crystal & space group & case & functional & remark & result \\
\hline
Ba$_{2}$CaCu$_{2}$ZnO$_{6}$(101) surface & P4/mmm, #123 & film thickness 3.7 Å & PBEsol+DMFT & - & maximum PM-phase persistent d-shell moment 0.827 μB; max. instantaneous d moment 0.933 μB \\
HfCoNiGa & F$\bar{4}$3m, #216 & - & PBEsol+DMFT & - & maximum PM-phase persistent d-shell moment 0.493 μB; max. instantaneous d moment 1.462 μB; quasiparticle mass renormalisation 1.661 \\
Nb$_{8}$Co(100) surface & I4/mmm, #139 & film thickness 9.6 Å & PBEsol+DMFT & - & maximum PM-phase persistent d-shell moment 0.576 μB; max. instantaneous d moment 1.810 μB; quasiparticle mass renormalisation 1.312 \\
CaMg$_{3}$CuSe$_{5}$ & Imm2, #44 & - & PBEsol+DMFT & - & maximum PM-phase persistent d-shell moment 0.049 μB; max. instantaneous d moment 0.437 μB; quasiparticle mass renormalisation 1.018 \\
TiCoAl$_{2}$(11$\bar{2}$0) surface & R$\bar{3}$m, #166 & film thickness 4.1 Å & PBEsol+DMFT & - & maximum PM-phase persistent d-shell moment 0.907 μB; max. instantaneous d moment 1.766 μB; quasiparticle mass renormalisation 2.332 \\
CrPt6Cu & Fm-3m & - & PBEsol+DMFT & - & maximum PM-phase persistent d-shell moment 3.725 μB; max. instantaneous d moment 3.921 μB \\
Ta2WVS8 & P-6m2 & - & PBEsol+DMFT & - & maximum PM-phase persistent d-shell moment 0.563 μB; max. instantaneous d moment 1.841 μB \\
Nb$_{2}$WTiO$_{8}$ & Cmmm, #65 & - & PBEsol+DMFT & - & maximum PM-phase persistent d-shell moment 0.129 μB; max. instantaneous d moment 1.419 μB; quasiparticle mass renormalisation 1.083 \\
K2ScRuO6 & Fm-3m & - & PBEsol+DMFT & - & maximum PM-phase persistent d-shell moment 0.352 μB; max. instantaneous d moment 1.733 μB \\
VMnRuZn(110) surface & F$\bar{4}$3m, #216 & film thickness 4.2 Å & PBEsol+DMFT & - & maximum PM-phase persistent d-shell moment 3.455 μB; max. instantaneous d moment 3.619 μB \\
Co2FeAl & Fm-3m & Zn substituting for Al, 1 in 8 & PBEsol+DMFT & - & maximum PM-phase persistent d-shell moment 2.561 μB; max. instantaneous d moment 2.772 μB \\
L12 PtNi$_{3}$ & - & lithium substitutional on nickel, substituted fraction x = 1/24 & PBEsol+DMFT & - & maximum PM-phase persistent d-shell moment 0.469 μB; max. instantaneous d moment 1.060 μB \\
LaMnSiN & P4/nmm & Zn substituting for Mn, 1 in 8 & PBEsol+DMFT & - & maximum PM-phase persistent d-shell moment 1.962 μB; max. instantaneous d moment 2.640 μB \\
Ir$_{12}$CoNi$_{2}$ & I4/m, #87 & - & PBEsol+DMFT & - & maximum PM-phase persistent d-shell moment 0.662 μB; max. instantaneous d moment 1.618 μB; quasiparticle mass renormalisation 1.256 \\
K2VCl3F & Immm & (010) surface, 12.2 Å film & PBEsol+DMFT & not the ground state & maximum PM-phase persistent d-shell moment 2.969 μB; max. instantaneous d moment 3.021 μB \\
CrPd$_{6}$Zn & Pmmm, #47 & platinum substitutional on palladium (next to 2 Cr, 8 Pd and 2 Zn), substituted fraction x = 1/24 & PBEsol+DMFT & - & maximum PM-phase persistent d-shell moment 4.082 μB; max. instantaneous d moment 4.212 μB \\
Fe$_{5}$CoPd$_{4}$ & Pmmm, #47 & - & PBEsol+DMFT & - & maximum PM-phase persistent d-shell moment 2.774 μB; max. instantaneous d moment 2.912 μB \\
MnGaGe & P4/nmm, #129 & nickel substitutional on gallium, substituted fraction x = 1/8 & PBEsol+DMFT & - & maximum PM-phase persistent d-shell moment 2.138 μB; max. instantaneous d moment 2.697 μB \\
MnNi$_{2}$Zn(110) surface & Fm$\bar{3}$m, #225 & film thickness 6.0 Å & PBEsol+DMFT & - & maximum PM-phase persistent d-shell moment 3.782 μB; max. instantaneous d moment 3.875 μB \\
ZrW$_{2}$MoN$_{2}$(110) surface & P4mm, #99 & film thickness 6.4 Å & PBEsol+DMFT & - & maximum PM-phase persistent d-shell moment 0.185 μB; max. instantaneous d moment 1.809 μB; quasiparticle mass renormalisation 1.047 \\
RbCrSe$_{2}$ & R3m, #160 & - & PBEsol+DMFT & - & maximum PM-phase persistent d-shell moment 3.272 μB; max. instantaneous d moment 3.462 μB \\
MnAlB & C2/m & - & PBEsol+DMFT & - & maximum PM-phase persistent d-shell moment 0.198 μB; max. instantaneous d moment 1.868 μB; quasiparticle mass renormalisation 1.352 \\
Ti$_{3}$Pd$_{5}$ & P4/mmm, #123 & cadmium substitutional on titanium (next to 9 Pd and 5 Ti), with 16.7% cadmium & PBEsol+DMFT & - & maximum PM-phase persistent d-shell moment 0.395 μB; max. instantaneous d moment 1.664 μB \\
Hf$_{2}$Ir$_{2}$CoNiAl$_{2}$ & P$\bar{4}$m2, #115 & - & PBEsol+DMFT & - & maximum PM-phase persistent d-shell moment 0.699 μB; max. instantaneous d moment 1.515 μB; quasiparticle mass renormalisation 1.772 \\